With r²SCAN, we obtain for the (20-25)[1-210] symmetric tilt grain boundary in hcp Zr (remark: may depend on the cell's size) a shortest Zr-Zr distance of 2.90 Å.